Calculations on gaseous Mo(CO)4(N2) (name: tetracarbonyl(dinitrogen)molybdenum) with binary-encounter-Bethe (BEB) theory on Hartree-Fock orbitals with an ωB97M-V threshold (remark: not checked against measurements; its ionization threshold is unsure; Hartree-Fock's electronic state may differ from DFT's) yield a total electron impact ionisation cross-section at 8 eV of 0.00768 Å², a total electron impact ionisation cross-section at 10 eV of 0.928 Å², a total electron impact ionisation cross-section at 12 eV of 1.92 Å², a total electron impact ionisation cross-section at 15 eV of 3.14 Å², a total electron impact ionisation cross-section at 20 eV of 5.67 Å² and a total electron impact ionisation cross-section at 30 eV of 11.2 Å².
Calculations on gaseous Rh(acac)(chd) (name: (acetylacetonato)(1,3-cyclohexadiene)rhodium) with binary-encounter-Bethe (BEB) theory on Hartree-Fock orbitals with an ωB97M-V threshold (remark: not checked against measurements; Hartree-Fock's electronic state may differ from DFT's) yield a total electron impact ionisation cross-section at 8 eV of 0.168 Å², a total electron impact ionisation cross-section at 10 eV of 0.782 Å², a total electron impact ionisation cross-section at 12 eV of 2.11 Å², a total electron impact ionisation cross-section at 15 eV of 4.91 Å², a total electron impact ionisation cross-section at 20 eV of 11.5 Å² and a total electron impact ionisation cross-section at 30 eV of 21.8 Å².
With binary-encounter-Bethe (BEB) theory on Hartree-Fock orbitals with an ωB97M-V threshold, we obtain for gaseous ZrCl(OEt) (name: chloro(ethoxo)zirconium) (remark: not checked against measurements; its ionization threshold is unsure; Hartree-Fock's electronic state may differ from DFT's; a ground state's spin is unsure) a total electron impact ionisation cross-section at 8 eV of 0.367 Å², a total electron impact ionisation cross-section at 10 eV of 0.953 Å², a total electron impact ionisation cross-section at 12 eV of 1.50 Å², a total electron impact ionisation cross-section at 15 eV of 3.23 Å², a total electron impact ionisation cross-section at 20 eV of 6.41 Å² and a total electron impact ionisation cross-section at 30 eV of 10.7 Å².
With binary-encounter-Bethe (BEB) theory on Hartree-Fock orbitals with an ωB97M-V threshold, we obtain for gaseous TaH3 (name: tantalum trihydride) (remark: not checked against measurements; Hartree-Fock's electronic state may differ from DFT's) a total electron impact ionisation cross-section at 8 eV of 0.0120 Å², a total electron impact ionisation cross-section at 10 eV of 0.453 Å², a total electron impact ionisation cross-section at 12 eV of 0.957 Å², a total electron impact ionisation cross-section at 15 eV of 2.32 Å², a total electron impact ionisation cross-section at 20 eV of 4.24 Å² and a total electron impact ionisation cross-section at 30 eV of 6.24 Å².
With binary-encounter-Bethe (BEB) theory on Hartree-Fock orbitals with an ωB97M-V threshold, we obtain for gaseous BH(NMe2) (name: (dimethylamido)hydridoboron) (remark: not checked against measurements) a total electron impact ionisation cross-section at 8 eV of 0.0908 Å², a total electron impact ionisation cross-section at 10 eV of 0.415 Å², a total electron impact ionisation cross-section at 12 eV of 0.840 Å², a total electron impact ionisation cross-section at 15 eV of 1.56 Å², a total electron impact ionisation cross-section at 20 eV of 3.57 Å² and a total electron impact ionisation cross-section at 30 eV of 6.72 Å².
Calculations on gaseous Zr(NH2)2(NMe2) (name: diamido(dimethylamido)zirconium) with binary-encounter-Bethe (BEB) theory on Hartree-Fock orbitals with an ωB97M-V threshold (remark: not checked against measurements; Hartree-Fock's electronic state may differ from DFT's) yield a total electron impact ionisation cross-section at 8 eV of 0.736 Å², a total electron impact ionisation cross-section at 10 eV of 1.34 Å², a total electron impact ionisation cross-section at 12 eV of 2.36 Å², a total electron impact ionisation cross-section at 15 eV of 4.18 Å², a total electron impact ionisation cross-section at 20 eV of 7.85 Å² and a total electron impact ionisation cross-section at 30 eV of 13.0 Å².
Calculations on gaseous Hnacnac (name: N,N'-dimethyl-2,4-pentanediimine (enamine)) with binary-encounter-Bethe (BEB) theory on Hartree-Fock orbitals with an ωB97M-V threshold (remark: not checked against measurements) yield a total electron impact ionisation cross-section at 8 eV of 0.273 Å², a total electron impact ionisation cross-section at 10 eV of 0.838 Å², a total electron impact ionisation cross-section at 12 eV of 1.65 Å², a total electron impact ionisation cross-section at 15 eV of 3.19 Å², a total electron impact ionisation cross-section at 20 eV of 7.54 Å² and a total electron impact ionisation cross-section at 30 eV of 14.4 Å².
With binary-encounter-Bethe (BEB) theory on Hartree-Fock orbitals with an ωB97M-V threshold, we obtain for gaseous Ru(allyl)I(CO)2 (name: (allyl)dicarbonyliodoruthenium) (remark: not checked against measurements; Hartree-Fock's electronic state may differ from DFT's) a total electron impact ionisation cross-section at 8 eV of 0.00943 Å², a total electron impact ionisation cross-section at 10 eV of 0.930 Å², a total electron impact ionisation cross-section at 12 eV of 2.38 Å², a total electron impact ionisation cross-section at 15 eV of 4.90 Å², a total electron impact ionisation cross-section at 20 eV of 8.99 Å² and a total electron impact ionisation cross-section at 30 eV of 15.5 Å².
Calculations on gaseous CrS (name: chromium monosulfide) with binary-encounter-Bethe (BEB) theory on Hartree-Fock orbitals with an ωB97M-V threshold (remark: not checked against measurements; its ionization threshold is unsure; Hartree-Fock's electronic state may differ from DFT's; spin-contaminated) yield a total electron impact ionisation cross-section at 8 eV of 0.0389 Å², a total electron impact ionisation cross-section at 10 eV of 0.422 Å², a total electron impact ionisation cross-section at 12 eV of 1.20 Å², a total electron impact ionisation cross-section at 15 eV of 2.57 Å², a total electron impact ionisation cross-section at 20 eV of 4.35 Å² and a total electron impact ionisation cross-section at 30 eV of 6.38 Å².
With binary-encounter-Bethe (BEB) theory on Hartree-Fock orbitals with an ωB97M-V threshold, we obtain for gaseous Ta(NMe2)2 (name: bis(dimethylamido)tantalum) (remark: not checked against measurements; Hartree-Fock's electronic state may differ from DFT's) a total electron impact ionisation cross-section at 8 eV of 0.785 Å², a total electron impact ionisation cross-section at 10 eV of 1.94 Å², a total electron impact ionisation cross-section at 12 eV of 3.33 Å², a total electron impact ionisation cross-section at 15 eV of 5.41 Å², a total electron impact ionisation cross-section at 20 eV of 9.64 Å² and a total electron impact ionisation cross-section at 30 eV of 15.7 Å².
With binary-encounter-Bethe (BEB) theory on Hartree-Fock orbitals with an ωB97M-V threshold, we obtain for gaseous ZrCp2Cl (name: chlorobis(cyclopentadienyl)zirconium) (remark: not checked against measurements; Hartree-Fock's electronic state may differ from DFT's) a total electron impact ionisation cross-section at 8 eV of 0.392 Å², a total electron impact ionisation cross-section at 10 eV of 1.14 Å², a total electron impact ionisation cross-section at 12 eV of 2.86 Å², a total electron impact ionisation cross-section at 15 eV of 5.99 Å², a total electron impact ionisation cross-section at 20 eV of 12.0 Å² and a total electron impact ionisation cross-section at 30 eV of 20.7 Å².
Calculations on gaseous SiH(NMe2)2 (name: bis(dimethylamido)hydridosilicon) with binary-encounter-Bethe (BEB) theory on Hartree-Fock orbitals with an ωB97M-V threshold (remark: not checked against measurements) yield a total electron impact ionisation cross-section at 8 eV of 0.280 Å², a total electron impact ionisation cross-section at 10 eV of 0.735 Å², a total electron impact ionisation cross-section at 12 eV of 1.50 Å², a total electron impact ionisation cross-section at 15 eV of 2.98 Å², a total electron impact ionisation cross-section at 20 eV of 6.91 Å² and a total electron impact ionisation cross-section at 30 eV of 12.9 Å².
Calculations on gaseous ZrCl2 (name: zirconium dichloride) with binary-encounter-Bethe (BEB) theory on Hartree-Fock orbitals with an ωB97M-V threshold (remark: not checked against measurements; its ionization threshold is unsure; Hartree-Fock's electronic state may differ from DFT's) yield a total electron impact ionisation cross-section at 8 eV of 0.102 Å², a total electron impact ionisation cross-section at 10 eV of 0.480 Å², a total electron impact ionisation cross-section at 12 eV of 0.918 Å², a total electron impact ionisation cross-section at 15 eV of 2.51 Å², a total electron impact ionisation cross-section at 20 eV of 5.35 Å² and a total electron impact ionisation cross-section at 30 eV of 8.56 Å².
Calculations on gaseous Fe(C2H4)(CO)3 (name: tricarbonyl(ethylene)iron) with binary-encounter-Bethe (BEB) theory on Hartree-Fock orbitals with an ωB97M-V threshold (remark: not checked against measurements; Hartree-Fock's electronic state may differ from DFT's; a ground state's spin is unsure) yield a total electron impact ionisation cross-section at 8 eV of 0.140 Å², a total electron impact ionisation cross-section at 10 eV of 0.553 Å², a total electron impact ionisation cross-section at 12 eV of 1.05 Å², a total electron impact ionisation cross-section at 15 eV of 1.92 Å², a total electron impact ionisation cross-section at 20 eV of 4.10 Å² and a total electron impact ionisation cross-section at 30 eV of 8.76 Å².
Calculations on gaseous FeCl (name: iron monochloride) with binary-encounter-Bethe (BEB) theory on Hartree-Fock orbitals with an ωB97M-V threshold (remark: not checked against measurements; Hartree-Fock's electronic state may differ from DFT's; a ground state's spin is unsure) yield a total electron impact ionisation cross-section at 8 eV of 0.00710 Å², a total electron impact ionisation cross-section at 10 eV of 0.365 Å², a total electron impact ionisation cross-section at 12 eV of 0.748 Å², a total electron impact ionisation cross-section at 15 eV of 1.91 Å², a total electron impact ionisation cross-section at 20 eV of 3.55 Å² and a total electron impact ionisation cross-section at 30 eV of 5.50 Å².
Calculations on gaseous HfCp(OH)2 (name: (cyclopentadienyl)dihydroxohafnium) with binary-encounter-Bethe (BEB) theory on Hartree-Fock orbitals with an ωB97M-V threshold (remark: not checked against measurements; Hartree-Fock's electronic state may differ from DFT's) yield a total electron impact ionisation cross-section at 8 eV of 0.569 Å², a total electron impact ionisation cross-section at 10 eV of 1.27 Å², a total electron impact ionisation cross-section at 12 eV of 2.30 Å², a total electron impact ionisation cross-section at 15 eV of 4.02 Å², a total electron impact ionisation cross-section at 20 eV of 7.70 Å² and a total electron impact ionisation cross-section at 30 eV of 13.2 Å².